First-principles data

Neutral Se(W) (next to 6 S) in ordered WS1.5Se0.5 (P3m1, #156) (24-atom cell) was studied in DFT-LDA (remark: doubtful), where its theoretical gap between filled and empty levels equals 0.159 eV.
Within GFN1-xTB (tight binding), a neutral Si interstitial in SnGe2Si5 (R3m) (32-atom cell) is found to have a theoretical gap between filled and empty levels of 0.000 eV.
Within PBE0, neutral v(As) in Al3P2As (P3m1, #156) (24-atom cell) is found to have a theoretical gap between filled and empty levels of 0.000 eV.
Neutral Be(i) in CsBe2BO3F2 (R32, #155) (36-atom cell) was studied in HSE06@PBE, where its theoretical gap between filled and empty levels equals 3.724 eV.
Within PBE0@PBE, neutral v(Al) (site 1 of 2) in defect chalcopyrite ZnAl2Se4 (35-atom cell) is found to have a theoretical gap between filled and empty levels of 1.920 eV, a net spin moment of the cell of 1 μB and a largest spin moment on one atom of 0.197 μB.
Within GGA-PBEsol, Ti(Ga) (site 4 of 5) in InGa5P5As (P3m1, #156) (20% Ti) is found to have a theoretical gap between filled and empty levels of 0.000 eV.
Within r2SCAN meta-GGA, Sb(Te) (next to 1 Cd and 3 Hg) in CdHg2Te3 (P3m1, #156) (1 in 12) is found to have a theoretical gap between filled and empty levels of 0.000 eV.
Neutral v(Mo) in a sheet of ordered W0.5Mo0.5S2 (36-atom cell) was studied in HSE06 hybrid DFT, where its theoretical gap between filled and empty levels equals 0.692 eV.
Cl(S) (site 1 of 6) in ordered Cd0.5Hg0.5S (Cm, #8) (16.7% Cl) was studied in DFT-LDA, where its theoretical gap between filled and empty levels equals 0.000 eV.
Ga(Sn) in ordered Sn0.25Si0.25Ge0.5 (P-4m2, #115) (12.5% Ga) was studied in GGA-PBEsol, where its theoretical gap between filled and empty levels equals 0.000 eV.
Within DFT-LDA, Si(Ga) in TlGaPAs (Pmm2, #25) (25% Si) is found to have a theoretical gap between filled and empty levels of 0.000 eV.
Within PBE+D3, Bi(Se) (site 3 of 3) in ordered Sn0.5Ge0.5S0.5Se1.5 (P3m1, #156) (1 in 12) is found to have a theoretical gap between filled and empty levels of 0.000 eV.